DFT results

When interstitial C (charge +1; spin moment 1 μB; 6.8 Å into the 4H-SiC from the interface at the Si face (0001) of 4H-SiC; nearest its centre are C at 0.0 Å, C at 1.3 Å and Si at 1.8 Å) in a stack of SiO₂ on polar 4H-SiC surfaces is calculated with PBEsol on HSE06 geometries (remark: atoms' shifts narrowly missed their lab check; one small model of the interface), the initial-state C 1s binding-energy shift caused by the defect (one atom 1.3 Å from the defect's centre) is 1.10 eV, the initial-state Si 2p binding-energy shift caused by the defect (one atom 1.8 Å from the defect's centre, the lower in value of 2 sorts there) is 0.37 eV, the initial-state Si 2p binding-energy shift caused by the defect (one atom 1.8 Å from the defect's centre, the higher in value of 2 sorts there) is 0.53 eV, the initial-state Si 2p binding-energy shift caused by the defect (mean over 2 atoms 2.6 Å from the defect's centre) is 0.46 eV, the initial-state C 1s binding-energy shift caused by the defect (mean over 2 atoms 2.7 Å from the defect's centre) is 0.46 eV and the initial-state C 1s binding-energy shift caused by the defect (mean over 2 atoms 2.8 Å from the defect's centre) is 0.29 eV.